Calculated properties

According to HSE12s, Ir2 Ta1 Zr1(110) surface (space group P4/mmm, #123) (8.4-Å-thick slab) has a mean density of states in a window of roughly ±0.2 eV centred on EF of 0.731 states/eV per atom.
At the r²SCAN+rVV10 level, Pd2 Ru1 Sc3(101) surface (space group P4/mmm, #123) (9.2-Å-thick slab) shows a mean density of states in a window of roughly ±0.2 eV centred on EF of 0.604 states/eV per atom.
At the r²SCAN level, the (001) surface of NbSn (space group Cmcm) (4.4 Å film) shows a mean density of states in a window of roughly ±0.2 eV centred on EF of 0.926 states/eV per atom.
According to HISS, Cu1 Ga3 Sc2(11-20) surface (space group P3m1, #156) (4.2-Å-thick slab) has a mean density of states in a window of roughly ±0.2 eV centred on EF of 0.503 states/eV per atom.